Calculated properties

crystal  symmetry  method  result
Fe₁₄GaSi (iron gallium silicide)  #123  DFT (r2SCAN)  average QTAIM charge of Fe 0.03 e; average QTAIM charge of Ga -0.09 e; average QTAIM charge of Si -0.38 e
intermetallic LaMgRu  #64  DFT (r2SCAN)  spectral position of the reflectivity minimum 720 nm; R at the reflectance dip 44 %
SrAs3  C2/m  hybrid DFT (HSE06)  calculated bandgap 0.39 eV
intermetallic SrZnIn₂  #63  DFT (r2SCAN)  Drude plasma energy ħΩ_p 4.99 eV; RMS Fermi velocity 8.19 ×10⁵ m/s; interconnect figure of merit ρλ 16.9 ×10⁻¹⁶ Ω m²; smallest intraband plasma frequency 3.43 eV; max. plasma freq. 5.90 eV; electrical resistivity times electron mean free path (ρ·λ) for transport along the best axis 12.4 ×10⁻¹⁶ Ω m²